ordered Ta0.5Nb0.5 [P4/mmm, #123] by PET-OMat-S (machine-learned potential) → energy per atom referenced to the P4/nmm-ordered phase with 25% unlike pairs 4.619 meV per atom